First-principles data

## LuCuZnAs2 in P3m1, #156, temperature: 300
Boltzmann equation in r²SCAN results
r2SCAN BTE lattice thermal conductivity at room temperature, averaged over x, y and z: 2.89 W/m-K
smallest principal value of the lattice thermal conductivity tensor at room temperature from the Boltzmann transport equation with r²SCAN: 1.60 W/m-K
highest-to-lowest directional ratio of lattice thermal conductivity κ_l at room temperature obtained by solving the BTE with r2SCAN force constants: 2.21
mean ratio of phonon line width to phonon frequency at room temperature (DFT-BTE, r2SCAN): 4.51 %
off-diagonal share of the lattice thermal conductivity at room temperature from r2SCAN Boltzmann transport: 5.04 %

## PbHfSe3 in Pnma, #62, temperature: 300
Boltzmann equation in r²SCAN+rVV10 results
r2SCAN BTE lattice thermal conductivity at room temperature, averaged over x, y and z: 1.20 W/m-K
smallest principal value of the lattice thermal conductivity tensor at room temperature from the Boltzmann transport equation with r²SCAN: 0.50 W/m-K
highest-to-lowest directional ratio of lattice thermal conductivity κ_l at room temperature obtained by solving the BTE with r2SCAN force constants: 4.85
mean ratio of phonon line width to phonon frequency at room temperature (DFT-BTE, r2SCAN): 2.70 %
off-diagonal share of the lattice thermal conductivity at room temperature from r2SCAN Boltzmann transport: 8.51 %